First-principles data

InGaZnO4 (amorphous, low density, 4.75 g/cm³), O atom (neighbours In at 2.05 Å (which has 4 O), In at 2.08 Å (5 O), In at 2.12 Å (6 O)), defect-free quenched configuration #8, spectral broadening 1 eV, measured ZnO peak used as the energy calibration standard by LAK with a full core hole on r2SCAN geometries (remark: not checked against measurements; a learned potential made the glass) → peak cross-section of the O K-edge absorption (1st of 4 peaks) 0.82 Mb, peak cross-section of the O K-edge absorption (2nd of 4 peaks) 0.82 Mb, peak cross-section of the O K-edge absorption (3rd of 4 peaks) 0.46 Mb, peak cross-section of the O K-edge absorption (4th of 4 peaks) 0.47 Mb